HSEsol run on rutile SnO2 (P42/mnm), (100) surface, 9.5 Å film finished: calculated smallest direct gap = 3.172 eV [experimental value: bulk SnO2 (P42/mnm): band gap 3.6 eV (bulk)]
PBE run on Ni2AsBi (P-6m2, no. 187) finished: density of states within about 0.2 eV of the Fermi level = 0.597 states/eV per atom, mean Fermi velocity = 5.612 10⁵ m/s
r2SCAN run on HfSnS4 (Imma, no. 74) finished: energy of formation = -1.1 eV per atom
PET-OMAD-S (machine-learned potential) run on wurtzite MgO (P6_3mc, no. 186), (11-20)-oriented surface, t_film = 6.6 Å finished: surface energy = 1.5 J/m² [experimental value: MgO (Fm-3m): mean surface energy 1 J/m² (298 K, in vacuum or inert gas)]
MEAM (force field) run on CoPt (Pmma, no. 51), (001)-oriented surface, t_film = 4.6 Å finished: surface energy = 2.0 J/m²
PBE run on Zr2AlN MAX phase, Hf-for-Zr substitution (Hf_{Zr}), dopant: Hf, 6.25% finished: density of states within about 0.4 eV of the Fermi level = 0.373 states/eV per atom
HSEsol run on calcite-type ZnCO3 finished: calculated widest gap near the Fermi level = 5.702 eV, calculated gap between filled and empty levels = 5.702 eV
PBE+D3(BJ) run on Bi2Sb4Te9 (C2/m, no. 12), atomically thin sheet, 1L nanosheet finished: ionization potential = 5.0 eV
PBEsol run on GaAl2P2As (Imm2, no. 44), (010)-oriented surface, t_film = 9.8 Å finished: electron affinity = 4.7 eV
HSE06@PBE run on ordered Al0.5In1.5S3 (R3, no. 146) finished: calculated band gap = 1.9 eV
MACE-MPA-0 (machine-learned potential) run on ordered Ga0.75Al0.25N (Pm, no. 6), neutral N vacancy (V_{N}) (site 3 of 4), 32-atom cell, chemical potentials of the pure elements finished: defect formation energy = 3.9 eV
HSEsol run on WTe2, sheet finished: electron affinity = 3.4 eV
CHGNet 0.3.0 (machine-learned potential) run on MnFe6 (C2/m, no. 12), (100)-oriented surface, t_film = 10.1 Å finished: surface energy = 1.6 J/m²
rev-vdW-DF2 run on GeSe2 (P-3m1, no. 164) finished: lattice constant a = 3.624 Å, lattice constant c = 6.052 Å
PBEsol run on hexagonal close-packed Ru, (10-10)-oriented surface, t_film = 9.3 Å finished: mean distance to the nearest neighbour = 2.592 Å, distance between the film's outermost nuclei = 7.524 Å, shortest distance between two atoms = 2.571 Å
rev-vdW-DF2 run on CaF2-type CoSi2, In-for-Si substitution (In_{Si}), substitution level 1/16 (remark: doubtful: it includes the strain energy of another functional's geometry) finished: substitution energy = 1.9 eV